DFT results

At the DFT-LDA level, RhRuBaP₂ [I-4m2] shows a DOS near E_F (about ±0.4 eV) of 0.415 states/eV per atom.

At the HSE level, Hf₆CN₂ [P-31m] shows a DOS near E_F (about ±0.4 eV) of 0.536 states/eV per atom.

According to GGA-PBEsol, Sn₂Sc₆O [P-3m1] has a C33 of 161.2 GPa, a C44 of 54.80 GPa, a ν_VRH of 0.248, a longitudinal wave velocity of the polycrystalline aggregate of 5.623 km s⁻¹, an aggregate shear-wave velocity V_S of 3.256 km s⁻¹ and a θ_D from elastic constants of 401.8 K.

At the GGA-PBEsol level, the neutral Ca vacancy (V_Ca) in langasite-type Ca₃Al₃Si₂TaO₁₄ (46-atom supercell, referenced to the pure elements) shows a defect formation energy of 10.60 eV.

According to r²SCAN, CuFrCl₃ [C2/c] has a maximum site-projected spin moment of 0.582 μB.

At the DFT-LDA level, W₁₃Ta₃ [Amm2] (remark: doubtful: it includes the strain energy of another functional's geometry) shows an E_f of -0.06 eV/atom.

According to r²SCAN, Fe substituting for Cu in PtAgCuAl3 [Pmm2] (1 in 4) has a DOS near E_F (about ±0.4 eV) of 0.396 states/eV per atom, a spin polarization near the Fermi level of -4.00 %, a total magnetization of the cell of 1.896 μB and a maximum site-projected spin moment of 2.285 μB.

According to GGA-PBEsol, a neutral Rh-on-Sc antisite defect (Rh_Sc) in ZnNiRhSc [F-43m] (32-atom supercell, referenced to the pure elements) has a defect formation energy of 2.10 eV.

At the EV93 level, a VNb₂TaN₄(11-20) slab [P-6m2] (film thickness 5.8 Å) shows a work function φ of 3.65 eV.

According to optPBE-vdW, an alpha-TeVO₄(0 0 1) slab (film thickness 12.1 Å) has a magnetic moment of 0.17 μB/atom.

At the r²SCAN level, a (10-10) film of Ti6NiAs2 (about 12 Å thick (on the ordered crystal's own axes)) shows a magnetic moment of 0.22 μB/atom.

According to mBEEF, a Si atom occupying a C lattice site (Si_C) (site 1 of 2) in W₄V₃C₂N₅ [P3m1] (16.7% Si-doped) has a DOS near E_F (about ±0.4 eV) of 0.306 states/eV per atom.